Computed values

trigonal MoNb₂Te₄ in P-3 | r2SCAN+rVV10 | net magnetization: 0.00 μB per atom
Sr8ScAl3Ru4O24 in Pm-3m | DFT (r2SCAN) | crystal density: 5.71 g/cm3 | energy above the convex hull of competing phases: 15 meV/atom | cohesive energy per atom: 5.70 eV/atom
hexagonal GaFe₉Lu₂ in P-6m2 | DFT (r2SCAN) | cell volume per atom: 14.7 Å³/atom
orthorhombic CdNaAs in Pnma | DFT (r2SCAN) | shear modulus: 23 GPa | Young's modulus of elasticity: 58 GPa
monoclinic RuBiO₄ in P2₁/c | hybrid DFT (HSE06) | theoretical lowest direct bandgap: 1.45 eV
tetragonal AgPd₄Mn in P4/mmm | DFT (PBEsol) | crystal density: 11.07 g/cm3 | energy above the convex hull of competing phases: 12 meV/atom | electronic DOS g(EF): 0.74 per eV per atom
orthorhombic MgB₅₀C₂ in P222 | hybrid DFT (HSE06) | theoretical energy gap: 1.00 eV
tetragonal SnFeMnSe₃ in P4/nmm | r2SCAN+rVV10 | net magnetization: 0.00 μB per atom
tetragonal VCs₄S₄ in P4₂/nmc | r2SCAN+rVV10 | theoretical energy gap: 0.33 eV
FeO in I-4m2 | r2SCAN+U | shear modulus: 29 GPa | Young's modulus of elasticity: 81 GPa; vs lab value: FeO (wüstite, Fm-3m): shear modulus 47 GPa (298 K, polycrystalline average)
orthorhombic Ti₃BO in Cmcm | DFT (r2SCAN) | theoretical energy gap: 0.00 eV
tetragonal Zr₃Nd₂N₃ in P4/nmm | DFT (r2SCAN) | crystal density: 7.34 g/cm3 | energy above the convex hull of competing phases: 56 meV/atom | electronic DOS g(EF): 0.58 per eV per atom